{"compound": "MnAl3", "space_group": "No. 139", "expt.": "MnAl3 (phase not stated): formation enthalpy = -15.3 kcal/mol (298 K)", "method": "r²SCAN", "energy of formation [eV/atom]": -0.20}
{"compound": "BaFeOsP2", "space_group": "No. 119", "method": "r²SCAN", "energy of formation [eV/atom]": -0.79}
{"compound": "AcBiSnO6", "space_group": "No. 163", "method": "r²SCAN", "energy of formation [eV/atom]": -2.07}
{"compound": "Mg2Ir2Si3", "space_group": "No. 12", "method": "r²SCAN", "energy of formation [eV/atom]": -0.58}
{"compound": "K3PbMn2Cl9", "space_group": "No. 164", "method": "r2SCAN+U+rVV10", "energy of formation [eV/atom]": -1.79}
{"compound": "Cs3HoNb2O8", "space_group": "No. 164", "method": "r²SCAN", "energy of formation [eV/atom]": -2.85}
{"compound": "Lu2NS", "space_group": "P63/mmc", "method": "r²SCAN", "energy of formation [eV/atom]": -2.05}
{"compound": "Sr2Pd3GaGe4", "space_group": "No. 115", "method": "r²SCAN", "energy of formation [eV/atom]": -0.65}
{"compound": "HgNiPuO6", "space_group": "No. 15", "method": "r2SCAN+U", "energy of formation [eV/atom]": -1.41}
{"compound": "La2RuOsP2O2", "space_group": "No. 115", "method": "r²SCAN", "energy of formation [eV/atom]": -2.17}
{"compound": "Nb2VSe2S4", "space_group": "No. 156", "method": "r2SCAN+rVV10", "energy of formation [eV/atom]": -1.09}
{"compound": "Pt5TlP", "space_group": "No. 123", "method": "r²SCAN", "energy of formation [eV/atom]": -0.29}
{"compound": "Cs3Sn2I2Br5", "space_group": "No. 139", "method": "r2SCAN+rVV10", "energy of formation [eV/atom]": -1.40}
{"compound": "orthorhombic perovskite NdRhO3", "method": "r²SCAN", "energy of formation [eV/atom]": -2.35}
{"compound": "BaCuMnS3", "space_group": "No. 63", "method": "r²SCAN", "energy of formation [eV/atom]": -1.26}
{"compound": "Sc4HfAl2", "space_group": "No. 166", "method": "r²SCAN", "energy of formation [eV/atom]": -0.24}
{"compound": "Y3InO", "space_group": "No. 194", "method": "r²SCAN", "energy of formation [eV/atom]": -1.56}
{"compound": "ZrNiCu", "space_group": "No. 63", "method": "r²SCAN", "energy of formation [eV/atom]": -0.35}
{"compound": "NpIBr3", "space_group": "No. 51", "method": "r2SCAN+rVV10", "energy of formation [eV/atom]": -1.46}
{"compound": "BaCuBr3", "space_group": "No. 14", "method": "r2SCAN+rVV10", "energy of formation [eV/atom]": -1.65}
{"compound": "Sc4ZrAl5", "space_group": "No. 123", "method": "r²SCAN", "energy of formation [eV/atom]": -0.45}
{"compound": "Ca4Pd3", "space_group": "No. 15", "method": "r²SCAN", "energy of formation [eV/atom]": -0.63}
{"compound": "Sr2Ag2Au4Al", "space_group": "No. 139", "method": "r²SCAN", "energy of formation [eV/atom]": -0.51}
{"compound": "GaHf5S8", "space_group": "No. 12", "method": "r²SCAN", "energy of formation [eV/atom]": -1.53}
{"compound": "U2RuPt3Si4", "space_group": "No. 115", "method": "r²SCAN", "energy of formation [eV/atom]": -0.95}
{"compound": "YMg2Si2", "space_group": "I4/mmm", "method": "r²SCAN", "energy of formation [eV/atom]": -0.40}
{"compound": "Mn2Rh", "space_group": "No. 62", "method": "r²SCAN", "energy of formation [eV/atom]": -0.39}
{"compound": "Mn5Rh6Sb", "space_group": "No. 71", "method": "r²SCAN", "energy of formation [eV/atom]": -0.50}
{"compound": "Rb4K2BiSb", "space_group": "No. 187", "method": "r2SCAN+rVV10", "energy of formation [eV/atom]": -0.52}
{"compound": "Ni2Rh4Cu3", "space_group": "C2/m", "method": "r²SCAN", "energy of formation [eV/atom]": 0.07}
{"compound": "Ce4N2Te2Se", "space_group": "No. 12", "method": "r2SCAN+rVV10", "energy of formation [eV/atom]": -1.92}
{"compound": "α-yttrium fluorosulfide", "method": "r²SCAN", "energy of formation [eV/atom]": -3.35}